Computed values

formula & case & method & remark & result \\
\hline
a free-standing (001) film of 6 cation layers cut from tetragonal (P42/nmc) Hf0.5Zr0.5O2 & indexed on a 3.6 × 3.6 × 5.2 Å cell, Hf and Zr in alternate planes, with 2 H2O taken up on each face per 26 Å² cell & LDA on r2SCAN+rVV10 geometries & not checked against measurements; it may have no barrier to the lower form; sensitive to the arrangement of H; only metastable & abs(E_vac(top face) − E_vac(bottom face)) 0.00 eV \\
slab model of the tetragonal ZrO2 (101) surface (P42/nmc, free-standing, 2 cation layers) & indexed on a 3.6 × 3.6 × 5.2 Å cell, with 4 H2O taken up on each face per 45 Å² cell & r2SCAN+rVV10 & not checked against measurements; sensitive to the arrangement of H & abs(E_vac(top face) − E_vac(bottom face)) 0.00 eV; IP − IP_bare (each from the bulk valence band edge and averaged over both faces) -1.59 eV \\
freestanding (100)-oriented nonpolar Pbcn HfO2 thin film with a thickness of 6 cation layers & indexed on a 4.9 × 5.7 × 5.2 Å cell, with 1 × (O replaced by NH) on each face per 30 Å² cell & r2SCAN on r2SCAN+rVV10 geometries & not checked against measurements; sensitive to the arrangement of H & abs(E_vac(top face) − E_vac(bottom face)) 0.00 eV \\